Formula  Space group  Case  Method  Remark  Conduction band minimum below the vacuum level [eV]  measured
SnCa6O8  Fm-3m  (1 0 0) surface plane, Ca2SnO4 termination above O, from the bulk band edges  r²SCAN  -  1.33  -
Pd4Ti2HfSb4  I-42m  (1 1 0) surface plane, Pd termination above Ti2Sb2, from the bulk band edges  r²SCAN  -  3.81  -
Ba2Ta6O21Te2  C2/m  (2 0 -1) surface plane, half a plane of O termination above O, from the bulk band edges  r²SCAN  -  4.28  -
Ca2CuZn2P3  P63/mmc  (10-12) surface, ending in half a plane of Ca over Cu (out of CuP2), 2 P (out of CuP2), Zn, half a plane of Ca and Zn, from the bulk band edges  r²SCAN  -  2.28  -
zinc-blende InSb  -  (1 0 0) surface plane, half a plane of In termination above Sb, from the bulk band edges  HSE06  -  4.23  InSb (cubic, F-43m): electron affinity 4.59 eV
InAgTeSe  Cc  (1 1 -1) surface plane, Ag termination above Se, from the bulk band edges  HSE06  -  4.82  -
Ba6SrZrB6O18  R-3  (02-21) surface plane, B termination above O, from the bulk band edges  r²SCAN  -  0.44  -
BaNpO2(PO4)·H2O  P21/c  (0 1 1) surface plane, H (out of OH) termination above O (out of OH), NpO2 (out of NpO2H), O, H (out of NpO2H), H, H (out of OH), O (out of OH) and P, from the bulk band edges  r²SCAN  -  2.97  -
ordered ZnGe0.5Si0.5N2  P21  (1 0 0) surface plane, ZnGeN termination above N, from the bulk band edges  r²SCAN  -  3.08  -
CaP7  P21/c  (1 0 -1) surface plane, Ca termination above 2 P, from the bulk band edges  r²SCAN  -  3.20  -
C14H16N2O8Zn  P-1  (110) surface, ending in H over 2 H, H (out of 3 H) and C, from the bulk band edges  r2SCAN+rVV10  -  3.16  -
Pt2PdCaO6  Cmmm  (0 2 1) surface plane, 2 O termination above O, from the bulk band edges  HSE06  -  4.12  -
Al2TeSe2  I41md  (1 1 0) surface plane, half a plane of Se termination above Al, from the bulk band edges  HSE06  -  2.72  -
BeHgSe2  I-42d  (1 0 1) surface plane, half a plane of Hg termination above Se, from the bulk band edges  r²SCAN  -  4.51  -
SnSrS3  Pnma  (0 0 1) surface plane, S termination above Sn, from the bulk band edges  HSE06  -  5.75  -
CaC2O4  Pmna  (001) surface, ending in CaO over 2 O, from the bulk band edges  r²SCAN  -  2.06  -
BeLiP  P4/nmm  (1 0 1) surface plane, Li termination above Be, from the bulk band edges  r²SCAN  -  2.02  -
MgV4O10  P-1  (01-1) surface, ending in VO over O, from the bulk band edges  r2SCAN+U  -  5.54  -
Co3Sb4O6F6  R3  (10-11) surface plane, Sb termination above O (out of OF) and OF, from the bulk band edges  r2SCAN+U  -  2.78  -
CdBeSi2P4  I-4  (1 0 0) surface plane, 2 P termination above BeCdSi2, from the bulk band edges  r²SCAN  -  3.97  -
Ag2CdSiSeS3  Cm  (110) surface, ending in half a plane of Se over Ag, from the bulk band edges  r²SCAN  -  4.97  -
ZrNb3P6O24  R3  (10-14) surface plane, 2 O termination above 2 P, from the bulk band edges  r²SCAN  -  5.52  -
Ta2Sm2O7Cl2  C2/m  (0 0 1) surface plane, O termination above SmO2, from the bulk band edges  HSE06  4f levels left out  3.03  -
La4N2Se2S  C2/m  (001) surface, ending in Se over La, from the bulk band edges  HSE06  -  3.98  -